Computed values

r2SCAN gives SrZrGe2O7 (space group C2) a Vzz(Sr) of 11.5 ×10²¹ V/m², a Sr-site field-gradient asymmetry parameter of 0.81, a magnitude of the Sr quadrupole coupling constant of 85.0 MHz, a max. NQR freq. (Sr) of 13.4 MHz, a Vzz(Zr) of -6.94 ×10²¹ V/m² and a Zr-site field-gradient asymmetry parameter of 0.25.